Computed values

Q: What does LAK on r2SCAN geometries give for an In atom (bonded to 6 O at 2.12 to 2.35 Å) in amorphous InGaZnO4 generated with a cooling rate of 270 K/ps (quenched structure 3, no defects) (remark: such values missed their lab check, which had only other elements; a learned potential made the glass; the sign means little, as η is near 1)?
A: The ¹¹⁵In quadrupolar coupling constant C_Q is 155 MHz.

Q: What does r2SCAN on r2SCAN+rVV10 geometries give for intact adsorbed Hf(OMe)4 on hydroxylated α-cristobalite SiO2(101) (single silanols, 4.9 OH/nm²) (adsorbed at an areal density of 0.61/nm²)?
A: The adsorbate-induced VL shift vs. the surface before adsorption is -0.23 eV.

Task: estimate the rev-vdW-DF2//r2SCAN+rVV10 result for the removal of one surface atom as MoCl(g) on Cl-adsorbed Mo(100) (θ = 20.2 Cl/nm², initially adsorbate-free surface) (lateral cell area of 0.79 nm²) (remark: not checked against measurements; a rebuilt layer, which a real surface needn't reach; an upper bound; its electronic state is in doubt).
Answer: energy required for removal at the least strongly held site found, any ligands being taken from the surface 5.07 eV

Task: estimate the rev-vdW-DF2//r2SCAN+rVV10 result for the reaction SiHSiH3(g) + H* → SiH2(SiH3)* (insertion in a surface bond) at a surface Si atom on Si(111) surface with H termination (1.15 nm² slab cell) (remark: not checked against measurements; a structure isn't fully relaxed).
Answer: reaction energy ΔE, separated reactants → product -2.81 eV

Task: estimate the RPA+rSE@PBEsol//r2SCAN+rVV10 result for HfCl4 on clean 4H-SiC(11-20) (undissociated, 0.93 molecules/nm²) (remark: not checked against measurements).
Answer: binding energy to the surface (negative if bound) -2.95 eV

Task: estimate the transition-state theory on r2SCAN+rVV10 result for (cyclopentadienyl)tris(dimethylamido)hafnium adsorbed on a full inhibitor layer of (dimethylamino)trimethylsilane (bound by SiMe3(NMe2) → SiC5H14N* + ½ H2; 1.9 per nm²), less one molecule per cell, on bare Ru(0001) (1.57 nm² cell) (remark: not checked against measurements; with estimated vibrations).
Answer: Arrhenius activation energy of molecular desorption at 250 °C 2.40 eV, lg(A/s⁻¹) for desorption of the undissociated molecule, T = 250 °C 23.9, lg(k_des/s⁻¹), molecular desorption, T = 150 °C -4.7, lg(k_des/s⁻¹), molecular desorption, T = 250 °C 0.7 and lg(k_des/s⁻¹), molecular desorption, T = 350 °C 4.4

Task: estimate the HSE06-D3(BJ)//r2SCAN+rVV10 result for the reaction Hf(NMe2)4 → HfC8H24N4(H)* (in which the surface's O-H bond parts, with what it took from the surface in brackets; Hf(NMe2)4 = tetrakis(dimethylamido)hafnium) at a full inhibitor layer of ethanethiol (bound by EtSH + OH* → C2H5S* + H2O; 3.3 per nm²) on amorphous HfO2 with 6.7 OH per 100 Å² of surface (lateral cell area: 1.19 nm²) (remark: not checked against measurements; an unconfirmed saddle; one patch of a glass that a learned potential made).
Answer: TS energy relative to separated reactants -0.72 eV, activation energy Ea referenced to the adsorbed state 0.22 eV and change in transition-state energy due to the inhibitor (inhibited − uninhibited, most favorable site on each) 1.76 eV